First-principles data

DFT-HSE06 run on alpha-quartz SiO2 [P3221, trigonal], fluorine–hafnium complex (F(i)–Hf(Si)), spin magnetic moments of 0 and 1 μB in charge states +1 and 0, respectively, metastable in charge state 0 (remark: it has rearranged away from the named sites; the same atoms are lower as another defect; one vibration describes it poorly; from an extrapolated curve; such values missed their lab check) finished: S_HR in charge state +1, from the geometry of charge state 0 = 82
HISS run on beta-Si3N4, hydrogen–vacancy complex (H(i)–Va(Si)), spin magnetic moments of 0 and 1 μB in charge states -1 and -2, respectively, metastable in charge state -2 (remark: a lower electronic state was found; one charge is never the lowest (negative U); one vibration describes it poorly; such values missed their lab check) finished: S_HR in charge state -1, from the geometry of charge state -2 = 30, effective phonon energy ħΩ in charge state -1, along the -1/-2 configuration coordinate = 97 meV, S_HR in charge state -2, from the geometry of charge state -1 = 95, effective phonon energy ħΩ in charge state -2, along the -1/-2 configuration coordinate = 35 meV
DFT-HSE06 run on hexagonal GeO2, vacant germanium site, spin magnetic moments of 1 and 0 μB in charge states -1 and -2, respectively, metastable in charge state -1 (remark: one charge is never the lowest (negative U); one vibration describes it poorly; from an extrapolated curve; such values missed their lab check) finished: S_HR in charge state -1, from the geometry of charge state -2 = 88
HISS run on monoclinic HfO2 [P21/c, monoclinic], hydrogen–titanium complex (H(i)–Ti(Hf)), spin magnetic moments of 0 and 1 μB in charge states -1 and -2, respectively, metastable in charge state -2 (remark: one charge is never the lowest (negative U); the pair isn't bound at some charges; one vibration describes it poorly; such values missed their lab check) finished: S_HR in charge state -1, from the geometry of charge state -2 = 34, effective phonon energy ħΩ in charge state -1, along the -1/-2 configuration coordinate = 48 meV, S_HR in charge state -2, from the geometry of charge state -1 = 28, effective phonon energy ħΩ in charge state -2, along the -1/-2 configuration coordinate = 46 meV